DFT results

| Compound | Case | Method | Remark | Total electron impact ionisation cross-section at 10 eV [Å²] | Total electron impact ionisation cross-section at 12 eV [Å²] | Total electron impact ionisation cross-section at 15 eV [Å²] | Total electron impact ionisation cross-section at 20 eV [Å²] | Total electron impact ionisation cross-section at 30 eV [Å²] | Total electron impact ionisation cross-section at 50 eV [Å²] |
|---|---|---|---|---|---|---|---|---|---|
| gaseous InMe2Et | name: ethyldimethylindium | binary-encounter-Bethe (BEB) theory on Hartree-Fock orbitals with an ωB97M-V threshold | not checked against measurements | 0.295 | 0.960 | 2.37 | 6.02 | 11.0 | 15.2 |
| gaseous Ru(allyl)Br(CO) | name: (allyl)bromo(carbonyl)ruthenium | binary-encounter-Bethe (BEB) theory on Hartree-Fock orbitals with an ωB97M-V threshold | not checked against measurements; Hartree-Fock's electronic state may differ from DFT's | 0.301 | 1.27 | 3.39 | 7.03 | 12.6 | 17.3 |
| gaseous AgBr | name: silver monobromide | binary-encounter-Bethe (BEB) theory on Hartree-Fock orbitals with an ωB97M-V threshold | not checked against measurements; its ionization threshold is unsure; Hartree-Fock's electronic state may differ from DFT's | 0.292 | 1.41 | 2.90 | 5.17 | 7.83 | 9.64 |
| gaseous SiCl2(OSiMe3) | name: dichloro(trimethylsiloxo)silicon | binary-encounter-Bethe (BEB) theory on Hartree-Fock orbitals with an ωB97M-V threshold | not checked against measurements | 0.182 | 0.443 | 1.99 | 6.91 | 14.0 | 19.9 |
| gaseous MoCl(CO)5 | name: pentacarbonylchloromolybdenum | binary-encounter-Bethe (BEB) theory on Hartree-Fock orbitals with an ωB97M-V threshold | not checked against measurements; Hartree-Fock's electronic state may differ from DFT's | 0.262 | 0.989 | 2.73 | 5.71 | 12.0 | 17.8 |
| gaseous SiCl2(py) | name: dichloro(pyridine)silicon | binary-encounter-Bethe (BEB) theory on Hartree-Fock orbitals with an ωB97M-V threshold | not checked against measurements | 0.601 | 1.48 | 4.05 | 8.52 | 15.0 | 20.2 |
| gaseous Re(O)H | name: hydridooxorhenium | binary-encounter-Bethe (BEB) theory on Hartree-Fock orbitals with an ωB97M-V threshold | not checked against measurements; Hartree-Fock's electronic state may differ from DFT's; a ground state's spin is unsure | 0.124 | 0.501 | 1.27 | 2.85 | 4.92 | 6.48 |
| gaseous SnCl2(NMe2) | name: dichloro(dimethylamido)tin | binary-encounter-Bethe (BEB) theory on Hartree-Fock orbitals with an ωB97M-V threshold | not checked against measurements; its ionization threshold is unsure | 0.299 | 0.954 | 3.20 | 7.16 | 12.7 | 16.9 |
| gaseous WHCl4 | name: tetrachlorohydridotungsten | binary-encounter-Bethe (BEB) theory on Hartree-Fock orbitals with an ωB97M-V threshold | not checked against measurements; Hartree-Fock's electronic state may differ from DFT's | 0.117 | 0.289 | 1.56 | 5.58 | 11.0 | 15.4 |
| gaseous MoO2(OH) | name: hydroxodioxomolybdenum | binary-encounter-Bethe (BEB) theory on Hartree-Fock orbitals with an ωB97M-V threshold | not checked against measurements; Hartree-Fock's electronic state may differ from DFT's | 0.0379 | 0.161 | 0.554 | 2.02 | 4.54 | 6.94 |
| gaseous Ga(OMe)2 | name: dimethoxogallium | binary-encounter-Bethe (BEB) theory on Hartree-Fock orbitals with an ωB97M-V threshold | not checked against measurements | 0.152 | 0.378 | 1.32 | 3.45 | 6.95 | 10.2 |